Calculated properties

Q: What does r2SCAN+rVV10 give for the (001) surface of C9H4FeN2O4 (P21/c) (ending in H (out of CH2) over N (out of CN), C (out of CH), H (out of CH), C (out of CN), N, CH (out of CH2) and C)?
A: The out-of-plane displacement of outer hydrogen atoms (positive away from the slab centre) is 0.22 Å.